DFT results

orthorhombic Ti$_{5}$Pt$_{5}$Ge$_{2}$Si$_{3}$ in Imm2 / HSE06 / theoretical largest gap near E$_{F}$: 1.676 eV / theoretical E$_{LUMO}$ − E$_{HOMO}$: 1.676 eV
rhombohedral BaSrBiSbO$_{6}$ in R3 / r2SCAN+rVV10+SOC / theoretical largest gap near E$_{F}$: 2.261 eV / theoretical E$_{LUMO}$ − E$_{HOMO}$: 2.261 eV